CdHgZn2Se4 [P3m1, no. 156], +6.75% shear strain between [11-20] and [1-100]; PBEsol; E_strained − E_unstrained 6.344 meV atom⁻¹; shear stress 1.176 GPa
BaSi6N8O [Imm2], -3.6% biaxial strain in the (001) plane, other dimensions held; r²SCAN; E_strained − E_unstrained 48.61 meV atom⁻¹; mean in-plane stress (negative in compression) -19.13 GPa
SrRu2O6 [P-31m, no. 162], +1.6% biaxial strain in the (10-10) plane; HSE06; E_strained − E_unstrained 1.203 meV atom⁻¹; mean in-plane stress (negative in compression) 1.764 GPa
K2HgSiSe4 [I-42m], +2.4% uniaxial strain along [001]; PBEsol; E_strained − E_unstrained 3.245 meV atom⁻¹; stress along the uniaxial loading direction (positive for tension) 1.636 GPa
ZnBiI [Cmcm, no. 63], +0.8% uniaxial strain along [001]; MACE-MPA-0+D3(BJ) (machine-learned potential); E_strained − E_unstrained 0.161 meV atom⁻¹; stress along the uniaxial loading direction (positive for tension) 0.189 GPa
ordered Al1.5Ga0.5O3 [Pc, no. 7], +2% uniaxial strain along [010], other dimensions held; PET-OMat-S (machine-learned potential); E_strained − E_unstrained 4.321 meV atom⁻¹; stress along the uniaxial loading direction (positive for tension) 7.539 GPa
TiNH [F-43m, no. 216], +4.5% shear strain between [001] and [110]; r²SCAN; E_strained − E_unstrained 0.782 meV atom⁻¹; shear stress 1.659 GPa
AlB2N3 [P3m1], +2% biaxial strain in the (11-20) plane, other dimensions held; PBEsol; E_strained − E_unstrained 13.24 meV atom⁻¹; mean in-plane stress (negative in compression) 13.87 GPa
BaAg2SnS2Se2 [C2, no. 5], +2% biaxial strain in the (001) plane; TM; E_strained − E_unstrained 2.641 meV atom⁻¹; mean in-plane stress (negative in compression) 0.911 GPa
MgSnBr6 [R-3, no. 148], +3% biaxial strain in the (0001) plane, other dimensions held; r2SCAN+D3(BJ); E_strained − E_unstrained 8.186 meV atom⁻¹; mean in-plane stress (negative in compression) 1.398 GPa
GaB2N2P [I-4m2, no. 119], -1% biaxial strain in the (110) plane; SevenNet-0 (machine-learned potential) (remark: doubtful: it relaxed to a cell whose proportions differ from the given one's by over 8%); E_strained − E_unstrained 1.286 meV atom⁻¹; mean in-plane stress (negative in compression) -2.121 GPa
ordered Mg0.5Hg0.5Te [P-4m2, no. 115], +1% biaxial strain in the (001) plane; vdW-DF-cx; E_strained − E_unstrained 0.700 meV atom⁻¹; mean in-plane stress (negative in compression) 0.326 GPa
wurtzite InSb [P63mc], +1.5% uniaxial strain along [0001], other dimensions held; r²SCAN; E_strained − E_unstrained 2.043 meV atom⁻¹; stress along the uniaxial loading direction (positive for tension) 1.229 GPa
CaMgZn2Al [I-4m2, no. 119], +1.5% biaxial strain in the (001) plane; r²SCAN (remark: doubtful); E_strained − E_unstrained 2.298 meV atom⁻¹
MoN2 [P-6m2], +2.25% biaxial strain in the (0001) plane, other dimensions held; PBEsol; E_strained − E_unstrained 20.46 meV atom⁻¹; mean in-plane stress (negative in compression) 15.04 GPa
Ag3VTe4 [P-43m, no. 215], +2% biaxial strain in the (110) plane; AM05; E_strained − E_unstrained 2.510 meV atom⁻¹; mean in-plane stress (negative in compression) 0.658 GPa
ordered RbCl0.25Br0.75 [Pm-3m, no. 221], -2.4% uniaxial strain along [110]; BEEF-vdW; E_strained − E_unstrained 1.145 meV atom⁻¹; stress along the uniaxial loading direction (positive for tension) -0.324 GPa
CsCl-type VRu, +3% biaxial strain in the (110) plane; SevenNet-l3i5 (machine-learned potential); E_strained − E_unstrained 15.30 meV atom⁻¹; mean in-plane stress (negative in compression) 5.892 GPa
Hg2Zn3S2Te3 [Imm2], +1% uniaxial strain along [100]; r²SCAN; E_strained − E_unstrained 0.499 meV atom⁻¹; stress along the uniaxial loading direction (positive for tension) 0.587 GPa
orthorhombic barium disilicide, +1.6% biaxial strain in the (010) plane, other dimensions held; MACE-MPA-0 (machine-learned potential); E_strained − E_unstrained 3.592 meV atom⁻¹; mean in-plane stress (negative in compression) 1.177 GPa
In4BAs2PSb2 [Cm, no. 8], -1.6% biaxial strain in the (001) plane; LDA; E_strained − E_unstrained 4.608 meV atom⁻¹; mean in-plane stress (negative in compression) -1.815 GPa
Cu2Al3 [P-3m1, no. 164], +1% uniaxial strain along [11-20]; EAM (force field); E_strained − E_unstrained 1.177 meV atom⁻¹; stress along the uniaxial loading direction (positive for tension) 2.783 GPa
YZrIr2Al [I-4m2], -2.4% uniaxial strain along [001]; PET-OMat-S (machine-learned potential); E_strained − E_unstrained 4.080 meV atom⁻¹; stress along the uniaxial loading direction (positive for tension) -2.680 GPa
Sn2GeSe3 [P3m1, no. 156], +1.6% biaxial strain in the (11-20) plane; SOGGA11 (remark: doubtful); E_strained − E_unstrained 3.569 meV atom⁻¹; mean in-plane stress (negative in compression) 1.682 GPa